Computed values

Calculations on KLiSbCl6 in P-31c with r2SCAN+rVV10 yield a volume of 27.8 Å³ per atom. With r2SCAN+rVV10, we obtain for Ba₂Mg₂As₂O in P6₃/mmc, #194 a volume of 24.7 Å³ per atom. With HSE06, we obtain for BaFeRuAs₂ in I-4m2, #119 a calculated band gap of 0.00 eV. Calculations on Rb₅NbS₄F₂ in Amm2, #38 with r2SCAN+rVV10 yield a hole mass (along b) of 2.8 m_e and a hole mass (along c) of 12 m_e. Calculations on Mg₂Ag₂Sn in P4/mbm, #127 with r²SCAN yield a reflectance (450 nm) of 79 %, a reflectance (550 nm) of 81 %, a reflectance (633 nm) of 84 % and a reflectance (650 nm) of 84 %. Calculations on (HNO₃)(XeF₂) in Pnma, #62 with r2SCAN with spin–orbit coupling yield a valence spin splitting of 0.00 meV, a valence spin splitting coefficient α of 0.00 eV Å, a conduction spin splitting of 0.00 meV and a conduction spin splitting coefficient α of 0.00 eV Å. With r2SCAN+rVV10, we obtain for Tl₃NbSe₃S in R3m, #160 an electron effective mass of 1.40 electron masses. With r²SCAN, we obtain for EuZnSn in Pnma, #62 a log moment slope with log volume of -0.03 and a hydrostatic bulk modulus of 49.7 GPa. With HSE06, we obtain for Rb₂UBr₅F in Cm, #8 a sizes of the largest moments within atomic spheres (U) of 1.60 μB. With r²SCAN, we obtain for LaCo₂Ga₂ in I4/mmm, #139 a resistivity times mean free path along worst axis of 25.3 ×10⁻¹⁶ Ω m². With HSE06, we obtain for TlSr₂PuBr₈ in P2/m, #10 a calculated least direct gap of 2.86 eV. With r²SCAN, we obtain for La3MgZn4 in R-3m a plasma frequency of 3.13 eV, a rms Fermi velocity of 3.75 ×10⁵ m/s, a resistivity times mean free path of 19.8 ×10⁻¹⁶ Ω m², a lowest plasma frequency of 2.95 eV, a highest plasma frequency of 3.45 eV and a resistivity times mean free path along best axis of 16.5 ×10⁻¹⁶ Ω m². Calculations on Ca₃YAg₄ in P4/mmm, #123 with r²SCAN yield a mean Bader basin volume (Ca) of 15.2 Å³, a mean Bader basin volume (Y) of 17.1 Å³ and a mean Bader basin volume (Ag) of 33.9 Å³. With r²SCAN, we obtain for TiRh5Si in P4/mmm a nearest neighbours (Rh–Si) of 2.40 Å, a nearest neighbours (Rh–Rh) of 2.69 Å and a nearest neighbours (Ti–Rh) of 2.69 Å. With r²SCAN, we obtain for LaSc₃Zn₄ in P4/mmm, #123 a log moment slope with log volume of -2.27 and a hydrostatic bulk modulus of 68.7 GPa. With HSE06, we obtain for Rh2VO6 in P321 a sizes of the largest moments within atomic spheres (Rh) of 0.42 μB, a sizes of the largest moments within atomic spheres (V) of 0.12 μB and a sizes of the largest moments within atomic spheres (O) of 0.12 μB. Calculations on PuZnPO in R-3m, #166 with r²SCAN yield a field gradient Vzz (O) of -0.82 ×10²¹ V/m², a field gradient's asymmetry (O) of 0.66, a quadrupole coupling size (O) of 0.510 MHz and a highest NQR line (O) of 0.143 MHz. With r²SCAN, we obtain for Zn(H₂PO₂)₂·H₂O in P2₁/c, #14 a shear modulus of 12.5 GPa, a Young's modulus of 33.5 GPa, a Poisson ratio of 0.34, a density of 2.47 g/cm³, a hydrostatic bulk modulus of 34.2 GPa and a universal anisotropy index of 2.6. Calculations on C₁₂H₃₀Cl₃CoN₆ in R-3, #148 with r2SCAN+rVV10 yield a field gradient Vzz (N) of -4.67 ×10²¹ V/m², a field gradient's asymmetry (N) of 0.54, a quadrupole coupling size (N) of 2.31 MHz, a highest NQR line (N) of 2.05 MHz, a field gradient Vzz (Co) of -2.28 ×10²¹ V/m² and a field gradient's asymmetry (Co) of 0.00. Calculations on Ta₃GaSi in Cmmm, #65 with r²SCAN yield an elastic constant (C11) of 389 GPa, an elastic constant (C12) of 129 GPa, an elastic constant (C13) of 152 GPa, an elastic constant (C22) of 368 GPa, an elastic constant (C23) of 137 GPa and an elastic constant (C33) of 323 GPa. With r²SCAN, we obtain for LiCa4F10 in C2/m an electron effective mass of 10.00 electron masses. With r²SCAN, we obtain for Y₄RuAl in C2/c, #15 a width of hyperbolic range of 0.00 eV and a mean interband ε2 from 800 to 2500 nm of 34. With r²SCAN, we obtain for NiRuIrPt in P4mm, #99 a unscreened plasma energy of free electrons of 6.35 eV, a least unscreened plasma energy over polarisations of 5.26 eV, a plasmonic quality −ε1/ε2 at 633 nm of 0.76, a sunlight absorbed by an opaque piece of 22 %, a daylight through a 10 nm film of 10 % and a width of hyperbolic range of 0.00 eV. Calculations on SrZn2(AsO4)2 in P21/c with r²SCAN yield an electrons per atom (filled shells, O 2p) of 5.1 and a band centre from the valence band top (filled shells, O 2p) of -2.26 eV. With r2SCAN+rVV10, we obtain for Rb8H3Cl4F in R-3m a mean Bader basin volume (Rb) of 29.7 Å³, a mean Bader basin volume (H) of 21.6 Å³, a mean Bader basin volume (Cl) of 38.3 Å³ and a mean Bader basin volume (F) of 20.9 Å³. Calculations on CsRb₂FeCl₅ in I4/mcm, #140 with r2SCAN+U+rVV10 yield a volume of 30.7 Å³ per atom. Calculations on S in Cc with r2SCAN with spin–orbit coupling yield a valence spin splitting of 0.00 meV and a conduction spin splitting of 4 meV. Calculations on LaMoN₃ in P2₁/m, #11 with r²SCAN yield a density of 5.45 g/cm³. With r²SCAN, we obtain for VRh₃Pt₁₂ in P4/mmm, #123 a states at Fermi level with spin-orbit coupling of 1.38 per eV per atom and a cohesive energy with spin-orbit coupling of 5.28 eV/atom. With r²SCAN, we obtain for La₂MnRh₄Ge₃ in P-4m2, #115 a nearest neighbours (Rh–Ge) of 2.49 Å, a nearest neighbours (Mn–Rh) of 2.52 Å and a nearest neighbours (La–Rh) of 3.23 Å. Calculations on Nb8W in I4/mmm with r²SCAN yield a plasma frequency of 7.27 eV, a rms Fermi velocity of 5.34 ×10⁵ m/s, a resistivity times mean free path of 5.36 ×10⁻¹⁶ Ω m², a lowest plasma frequency of 6.82 eV, a highest plasma frequency of 8.08 eV and a resistivity times mean free path along best axis of 4.30 ×10⁻¹⁶ Ω m². With r2SCAN shifted to the HSE06 gap, we obtain for NaAc(CO3)2 in Pmc21 an onset of direct absorption at 1 per μm of 7.41 eV, a calculated onset above band gap of 0.70 eV, an onset of direct absorption at 10 per μm of 8.18 eV, a direct absorption at 589 nm of 0.00 per μm and an efficiency of an ideal solar cell 0.5 μm thick by direct absorption of 0.0 %.